{"formula": "rhodium dioxide/6H-SiC(0001) metal-semiconductor junction", "xc": "r²SCAN", "interface energy E_int [J/m^2]": -4.40}
{"formula": "VB2 on H-terminated diamond(111)", "xc": "r²SCAN", "interface energy E_int [J/m^2]": 2.33}
{"formula": "TaCo2/diamond(001) metal-semiconductor junction", "xc": "r²SCAN", "interface energy E_int [J/m^2]": 2.85}
{"formula": "LaZn5/silicon(001) metal-semiconductor junction", "xc": "r²SCAN", "interface energy E_int [J/m^2]": 0.72}
{"formula": "La3In/cadmium sulfide (10-10) metal-semiconductor junction", "xc": "r²SCAN", "interface energy E_int [J/m^2]": -2.59}
{"formula": "Ta2Ni/AlGaN2(10-10) metal-semiconductor junction", "xc": "r²SCAN", "interface energy E_int [J/m^2]": 0.66}
{"formula": "Ti5Ge3/silicon(001) metal-semiconductor junction", "xc": "r²SCAN", "interface energy E_int [J/m^2]": 0.59}
{"formula": "IrO2 on InAlAs2(001)", "xc": "r²SCAN", "interface energy E_int [J/m^2]": -3.75}